Simulation summary

r2SCAN+rVV10 run on CdGaIBr4 (space group C2/m, no. 12) finished: mean Bader basin volume (Cd) = 21.7 Å³, mean Bader basin volume (Ga) = 13.0 Å³, mean Bader basin volume (I) = 48.6 Å³, mean Bader basin volume (Br) = 40.9 Å³
r2SCAN+U run on MgFeAs2O7 (space group P21/c, no. 14) finished: mean Bader basin volume (Mg) = 4.9 Å³, mean Bader basin volume (Fe) = 10.9 Å³, mean Bader basin volume (As) = 7.4 Å³, mean Bader basin volume (O) = 14.9 Å³
r²SCAN run on Ti8CN2 (space group C2/m, no. 12) finished: mean Bader basin volume (Ti) = 14.0 Å³, mean Bader basin volume (C) = 13.9 Å³, mean Bader basin volume (N) = 12.1 Å³
r²SCAN run on Tl6Ge2O7 (space group P-3, no. 147) finished: mean Bader basin volume (Tl) = 34.1 Å³, mean Bader basin volume (Ge) = 8.3 Å³, mean Bader basin volume (O) = 15.7 Å³
r²SCAN run on YbSi2 (space group I41/amd) finished: mean Bader basin volume (Yb) = 15.8 Å³, mean Bader basin volume (Si) = 20.3 Å³
r²SCAN run on KTl(SeH)2 (space group I4/m, no. 87) finished: mean Bader basin volume (K) = 21.9 Å³, mean Bader basin volume (Tl) = 32.8 Å³, mean Bader basin volume (H) = 7.3 Å³, mean Bader basin volume (Se) = 35.3 Å³
r²SCAN run on Zr2BiS (space group R3m, no. 160) finished: mean Bader basin volume (Zr) = 15.7 Å³, mean Bader basin volume (Bi) = 33.1 Å³, mean Bader basin volume (S) = 22.1 Å³
r²SCAN run on Y4RhSn8 (space group Pmm2, no. 25) finished: mean Bader basin volume (Y) = 17.4 Å³, mean Bader basin volume (Rh) = 22.9 Å³, mean Bader basin volume (Sn) = 29.8 Å³